| crystal | space group | method | direct absorption at 589 nm [per μm] | efficiency of an ideal solar cell 0.5 μm thick by direct absorption [%] |
|---|---|---|---|---|
| Ca2BiO4 | Fd-3m, #227 | r²SCAN shifted to the HSE06 gap | 0.62 | 19.7 |
| Sr3V5O12 | I41/acd, #142 | r²SCAN+U shifted to the HSE06 gap | 11 | 21.6 |
| Cs2YbFe(CN)6 | Fm-3m, #225 | r²SCAN shifted to the HSE06 gap+SOC | 0.00 | 18.5 |
| YNi3Co4O12 | Im-3, #204 | r²SCAN+U shifted to the HSE06 gap | 0.00 | 12.4 |